Computed values

PET-MAD-S 1.6 (machine-learned potential) predicts that BaInGa3 [I-4m2] (+2% biaxial strain in the (001) plane) (remark: without LO-TO splitting) has a top optical phonon of 201 cm⁻¹.
HSE06 gives Pt2Al3 [I4/mmm] (on the lattice of Co2Al3) (remark: without LO-TO splitting) a top optical phonon of 448 cm⁻¹.
r2SCAN gives BeCdO2 [I-42d] (at 6 GPa) (remark: without LO-TO splitting) a top optical phonon of 728 cm⁻¹.
EAM (force field) predicts that Ti2AgAl3 [Cmmm] (-0.75% biaxial strain in the (010) plane) (remark: doubtful: it relaxed to a cell whose proportions differ from the given one's by over 8%; without LO-TO splitting) has a top optical phonon of 280 cm⁻¹.
HSE06 gives Ta2VFeCo2 [C2/m] (remark: without LO-TO splitting) a top optical phonon of 365 cm⁻¹.
PET-MAD-S 1.6 (machine-learned potential) predicts that Sr3Hf3Sb2P4 [P-1] (remark: without LO-TO splitting) has a top optical phonon of 321 cm⁻¹.
PET-OMAD-S (machine-learned potential) gives YPt2Li [I4/mmm] (remark: without LO-TO splitting) a top optical phonon of 391 cm⁻¹.
HSE03+SOC predicts that MgPtAs [F-43m] (remark: without LO-TO splitting) has a top optical phonon of 265 cm⁻¹.
PET-OMat-S+D3(BJ) (machine-learned potential) gives In3GaAlAs5 [Cm] (on the lattice of In3GaAlP5) (remark: without LO-TO splitting) a top optical phonon of 402 cm⁻¹.
PET-MAD-S 1.6 (machine-learned potential) predicts that SrAlLaIn [P4mm] (remark: without LO-TO splitting) has a top optical phonon of 175 cm⁻¹.
r2SCAN+D3(BJ) predicts that CaSc2O4 [Fd-3m] (remark: without LO-TO splitting) has a top optical phonon of 644 cm⁻¹.
r2SCAN gives Au6AgPd [Cmmm] (remark: without LO-TO splitting) a top optical phonon of 160 cm⁻¹.
r2SCAN predicts that AuCu2PSe4 [I-42m] (on the lattice of AgCu2PSe4) (remark: without LO-TO splitting) has a top optical phonon of 348 cm⁻¹.
PBEsol gives sodium nitrite [Imm2] (at 5 GPa) (remark: without LO-TO splitting) a top optical phonon of 1365 cm⁻¹. Measurements on NaNO2 (ferroelectric, Imm2) at ambient pressure find a highest zone-centre phonon of 1320 cm⁻¹ (298 K, A1 internal mode nu1, only TO modes listed).
r2SCAN predicts that PdSbAs [Pmn2_1] (+1.6% biaxial strain in the (001) plane) (remark: without LO-TO splitting) has a top optical phonon of 219 cm⁻¹.
PBEsol gives Rh2Cu3 [I4/mmm] (at 8 GPa) (remark: without LO-TO splitting) a top optical phonon of 276 cm⁻¹.
PBEsol gives Pd2AuIn3 [P-3m1] (remark: without LO-TO splitting) a top optical phonon of 145 cm⁻¹.
HSE06 predicts that Ti3Mo3Ge2Si [P-62m] (+2% uniaxial strain along [0001], other dimensions held) (remark: without LO-TO splitting) has a top optical phonon of 439 cm⁻¹.
PBEsol predicts that BaPd2Au [R-3m] (remark: without LO-TO splitting) has a top optical phonon of 179 cm⁻¹.
PET-OMAD-S (machine-learned potential) gives Rb2TlKH4 [Cmmm] (on the lattice of CsRb2KH4) (remark: without LO-TO splitting) a top optical phonon of 739 cm⁻¹.
r2SCAN gives BaSr5Si2O10 [Fmm2] (-3.6% biaxial strain in the (001) plane) (remark: without LO-TO splitting) a top optical phonon of 960 cm⁻¹.
LDA predicts that In2PdNi [P4/mmm] (remark: without LO-TO splitting) has a top optical phonon of 201 cm⁻¹.
PBEsol predicts that La2LuNi2 [Cmmm] (remark: without LO-TO splitting) has a top optical phonon of 169 cm⁻¹.
PET-OMat-S (machine-learned potential) predicts that Cs2Rb2NaAg3S4 [Fmm2] (remark: without LO-TO splitting) has a top optical phonon of 217 cm⁻¹.